At the r2SCAN+rVV10 level, a neutral Sb-on-S antisite in paraelectric SbSI in Pnma (24-atom cell) shows a total spin moment per cell of 1 μ_B and a largest local magnetic moment (spin contribution) of 0.163 μ_B. At the PBE+D3(BJ) level, substitutional nitrogen on the sulfur site ($\mathrm{N_{S}}$) (next to 3 Sn) in ZrSnS$_{2}$Se$_{2}$ in P3m1, No. 156 (substituted fraction x = 1/8) (remark: doubtful: the moment doesn't fit the electron count, so bands are partly filled on this k-mesh) shows a total spin moment per cell of 0.554 μ_B and a largest local magnetic moment (spin contribution) of 0.123 μ_B. According to AM05, neutral interstitial rubidium ($\mathrm{Rb_{i}}$) in RbMg$_{2}$AsSe in I$\bar{4}$m2, No. 119 ((001) biaxial strain ε = -1% (indexed on the ordered crystal's axes), 25 atoms per cell) (remark: doubtful) has a total spin moment per cell of 0.007 μ_B and a largest local magnetic moment (spin contribution) of 0.000 μ_B. At the HSE level, substitutional arsenic on the oxygen site ($\mathrm{As_{O}}$) in α-NaFeO$_{2}$ (substituted fraction x = 1/14) (remark: not the ground state) shows a total spin moment per cell of 30 μ_B and a largest local magnetic moment (spin contribution) of 4.045 μ_B. At the rSCAN level, a neutral germanium-site vacancy ($\mathrm{V_{Ge}}$) (next to 3 Ge and 1 Si) in Ge$_{2}$Si in C2/m, No. 12 (+0.5% biaxial strain in the (001) plane (cubic {311}), 36-atom supercell) (remark: doubtful) shows a total spin moment per cell of 0.250 μ_B and a largest local magnetic moment (spin contribution) of 0.074 μ_B. At the GGA-PBE level, a neutral germanium-site vacancy ($\mathrm{V_{Ge}}$) in ordered Si$_{0.5}$Ge$_{0.5}$O$_{2}$ in Cmmm, No. 65 (supercell of 24 atoms) (remark: doubtful: the moment doesn't fit the electron count, so bands are partly filled on this k-mesh) shows a total spin moment per cell of 0.507 μ_B and a largest local magnetic moment (spin contribution) of 0.060 μ_B. According to PBE+D3, substitutional carbon on the nitrogen site ($\mathrm{C_{N}}$) (site 1 of 2) in phenacite-type Ge$_{3}$N$_{4}$ (substituted fraction x = 1/16) has a total spin moment per cell of 1 μ_B and a largest local magnetic moment (spin contribution) of 0.591 μ_B. According to GGA-PBEsol, a neutral silicon-site vacancy ($\mathrm{V_{Si}}$) in stishovite (SiO$_{2}$) (supercell of 24 atoms) (remark: doubtful: the moment doesn't fit the electron count, so bands are partly filled on this k-mesh) has a total spin moment per cell of 3.071 μ_B and a largest local magnetic moment (spin contribution) of 0.453 μ_B. According to GGA-PBE, a neutral zinc-site vacancy ($\mathrm{V_{Zn}}$) in sphalerite (ZnS) (supercell of 32 atoms) (remark: doubtful: the moment doesn't fit the electron count, so bands are partly filled on this k-mesh) has a total spin moment per cell of 0.860 μ_B and a largest local magnetic moment (spin contribution) of 0.134 μ_B. At the AM05 level, Sb substituting for Si in Al2GeSiO7 in Cm (1 in 4) shows a total spin moment per cell of 1 μ_B and a largest local magnetic moment (spin contribution) of 0.215 μ_B. At the TPSS level, a neutral Y vacancy (site 1 of 2) in Y2TaNbO8 in C2 (24-atom cell) shows a total spin moment per cell of 2.999 μ_B and a largest local magnetic moment (spin contribution) of 0.545 μ_B. According to RPBE+D3, a neutral aluminum-site vacancy ($\mathrm{V_{Al}}$) (site 2 of 3) in ordered In$_{0.25}$Al$_{0.75}$N in Cm, No. 8 (supercell of 32 atoms) (remark: doubtful: the moment doesn't fit the electron count, so bands are partly filled on this k-mesh) has a total spin moment per cell of 1.811 μ_B and a largest local magnetic moment (spin contribution) of 0.432 μ_B. At the PBE+D3(BJ) level, substitutional antimony on the titanium site ($\mathrm{Sb_{Ti}}$) in TiSn$_{2}$S$_{6}$ in P$\bar{3}$m1, No. 164 (substituted fraction x = 1/4) (remark: doubtful: the moment doesn't fit the electron count, so bands are partly filled on this k-mesh) shows a total spin moment per cell of 0.556 μ_B and a largest local magnetic moment (spin contribution) of 0.054 μ_B. According to GGA-PBEsol, P substituting for O (site 2 of 4) in HfZrTi2O8 in Cmm2 (6.25% P) has a total spin moment per cell of 1 μ_B and a largest local magnetic moment (spin contribution) of 0.318 μ_B. According to PW91, substitutional arsenic on the sulfur site ($\mathrm{As_{S}}$) (7-fold site) in K$_{6}$ZnS$_{4}$ in P6$_{3}$mc, No. 186 (dopant: As, 6.25%) has a total spin moment per cell of 1 μ_B and a largest local magnetic moment (spin contribution) of 0.652 μ_B. According to GGA-PBE, Li substituting for Hg in HgZnC2O6 in R-3 (1 in 4) (remark: doubtful: the moment doesn't fit the electron count, so bands are partly filled on this k-mesh) has a total spin moment per cell of 0.590 μ_B and a largest local magnetic moment (spin contribution) of 0.026 μ_B. At the r2SCAN+rVV10 level, substitutional aluminum on the nickel site ($\mathrm{Al_{Ni}}$) in rock salt NiO (dopant: Al, 25%) (remark: not the ground state; doubtful) shows a total spin moment per cell of 5.056 μ_B and a largest local magnetic moment (spin contribution) of 1.453 μ_B. At the GGA-PBEsol level, neutral hydrogen in an interstitial position ($\mathrm{H_{i}}$) in layered hexagonal AlN (supercell of 48 atoms) shows a total spin moment per cell of 0.998 μ_B and a largest local magnetic moment (spin contribution) of 0.219 μ_B. At the r²SCAN level, a neutral hafnium-site vacancy ($\mathrm{V_{Hf}}$) in a sheet of HfSe$_{2}$ (supercell of 36 atoms) (remark: doubtful: the moment doesn't fit the electron count, so bands are partly filled on this k-mesh) shows a total spin moment per cell of 2.999 μ_B and a largest local magnetic moment (spin contribution) of 0.275 μ_B. At the GGA-PBE level, substitutional bismuth on the selenium site ($\mathrm{Bi_{Se}}$) in WSSe in P$\bar{6}$m2, No. 187 (substituted fraction x = 1/8) (remark: doubtful: the moment doesn't fit the electron count, so bands are partly filled on this k-mesh) shows a total spin moment per cell of 0.549 μ_B and a largest local magnetic moment (spin contribution) of 0.106 μ_B. At the r2SCAN+D3(BJ)-ATM level, a neutral cadmium-site vacancy ($\mathrm{V_{Cd}}$) (site 2 of 3) in MgCd$_{3}$HgTe$_{5}$ in Imm2, No. 44 (supercell of 30 atoms) (remark: doubtful: the moment doesn't fit the electron count, so bands are partly filled on this k-mesh) shows a total spin moment per cell of 1.19 μ_B and a largest local magnetic moment (spin contribution) of 0.119 μ_B. According to GGA-PBE, substitutional niobium on the tungsten site ($\mathrm{Nb_{W}}$) in ordered W$_{0.5}$Mo$_{0.5}$O$_{3}$ in P4mm, No. 99 (substituted fraction x = 1/4) (remark: doubtful) has a total spin moment per cell of 0.004 μ_B and a largest local magnetic moment (spin contribution) of 0.000 μ_B. According to HSE, substitutional bismuth on the sulfur site ($\mathrm{Bi_{S}}$) (next to 3 Sn) in HfSn$_{3}$S$_{8}$ in R$\bar{3}$m, No. 166 (substituted fraction x = 1/32) (remark: doubtful) has a total spin moment per cell of 1 μ_B. According to GGA-PBE, a neutral iron-on-niobium antisite defect ($\mathrm{Fe_{Nb}}$) in FeNbO$_{4}$ in Cmmm, No. 65 (supercell of 36 atoms) has a total spin moment per cell of 3 μ_B and a largest local magnetic moment (spin contribution) of 3.908 μ_B.